DFT results

When TaMnTe2 in P3m1 is calculated with r²SCAN+rVV10 (remark: the magnetic order is undecided), the magnetic moment is 0.5 μB per atom.